First-principles data

clean Mo(110), C atom (bonded to H and 2 C, and to 3 Mo of the surface) of intact adsorbed Pt(MeCp)Me3, surface coverage 0.89 nm⁻² by RPBE ΔSCF on r²SCAN+rVV10 geometries (remark: not checked against measurements; partly dissociated, with a bond stretched by over 18%) -> core-level C 1s binding-energy shift (relative to C bonded to H, 2 C and Pt in gaseous Pt(MeCp)Me3, 1.41, 1.43 and 2.33 Å from its heavy neighbours, after adding the adsorbate-free surface's work function) -1.27 eV
bare Ru(0001), C atom (in C4CrO4; bonded to O and Cr, and to 2 Ru of the surface) of reacted Cr(CO)6 (split into C4CrO4 (on Ru) and 2 × CO (on Ru)), coverage 0.99 per nm² by RPBE ΔSCF on r²SCAN+rVV10 geometries (remark: not checked against measurements; other products may be lower) -> ΔBE(C 1s) vs. C bonded to O and Cr in Cr(CO)6(g), bare-surface work function added -3.52 eV
α-cristobalite SiO2(101) surface with 4.9 single silanol groups per nm², C atom (in a molecule with no bond to the surface; bonded to 2 H, N and C) of intact adsorbed BuNH2, surface coverage 0.61 nm⁻² by PBEsol ΔSCF on r²SCAN+rVV10 geometries (remark: not checked against measurements) -> core-level C 1s binding-energy shift (relative to C bonded to 2 H, N and C in gaseous BuNH2) 0.00 eV
F-terminated amorphous Al2O3 (7.2 F nm⁻²), C atom (bonded to H and 2 C; one of 5 alike) of intact adsorbed aniline, surface coverage 0.90 nm⁻² by HSE06 ΔSCF on r²SCAN+rVV10 geometries (remark: not checked against measurements; one small patch, and a learned potential made the glass; the surface is metastable, as it has a lower form; a bond of the surface opens) -> core-level C 1s binding-energy shift (relative to C bonded to H and 2 C in gaseous aniline, 1.39 and 1.39 Å from its heavy neighbours) 0.82 eV